First-principles data

Calculations on the gas-phase reaction AlH2F → AlF + H2 with CCSD(T)//ωB97M-V (remark: the same calculation in ωB97M-V missed its lab check on main-group barriers) yield an activation enthalpy at 298 K (one step) of 336.1 kJ mol⁻¹.
Calculations on the etch step (*Si)SiF3 + HF(g) + HF(g) → *SiH + HF(g) + SiF4(g) (HF breaking the last Si-Si back bond, with a second HF as the proton's relay; once the site has reacted with 2 HF) on (111) surface of silicon with one H atop every top-layer Si atom (1.15 nm² cell) with HSE06-D3(BJ)//r²SCAN+rVV10 (remark: r2SCAN+rVV10 missed its lab check on barriers) yield a barrier height measured from the adsorbed state of 1.90 eV, a transition state energy with respect to the separated reactants of 1.29 eV and an Ea,reverse relative to an intermediate of 3.34 eV.
With r2SCAN meta-GGA, we obtain for B20 CoSi(001)/TiN(111) CSL heterointerface (Ti-terminated TiN) with interstitial C (one solute atom per 1.15 nm², matched at 6:15 surface cells, rotated by 0°, TiN strained by 1.5% and -2.4%) (remark: not checked against measurements; an idealized interface, with no sites tried inside the TiN; the host has moments that may be an artifact; the interface was relaxed in a higher electronic state; the conductor would break within itself first) a free-surface segregation energy from an interstitial site in bulk CoSi (negative if bound), solute on the CoSi fracture surface of -2.77 eV.
With r2SCAN meta-GGA, we obtain for Sc-substituted polar orthorhombic Hf₀.₅Zr₀.₅O₂ with Sc on 6.25% of cation sites and 1.56% of the O sites vacant to compensate it ((001) film at +2% biaxial strain, one quasi-random Hf15Zr15Sc2O63 cell) (remark: not checked against measurements) an a-axis length of 5.362 Å, a cell length b of 5.152 Å and a c of 5.033 Å.